First-principles data

Calculations on PrSn2 (Cmmm, no. 65) with r2SCAN yield a mean atomic volume of 29.4 Å³/atom.

Calculations on Ti3GeO8 (C222) with TASK yield a computed E_g^dir − E_g (TASK) of 0.00 eV.

With r2SCAN, we obtain for Ba3Zn2P4 (C2/m) a ρ of 4.74 g/cm³, a formation energy ΔE_cp relative to the most competing phases of 10 meV atom⁻¹, an atomization energy per atom of 3.53 eV per atom and a D(E_F) of 0.05 per eV per atom.

Calculations on PtCu7 (Fm-3m) with r2SCAN yield a ρ of 11.04 g/cm³, a formation energy ΔE_cp relative to the most competing phases of -7 meV atom⁻¹, an atomization energy per atom of 4.21 eV per atom and a D(E_F) of 0.24 per eV per atom.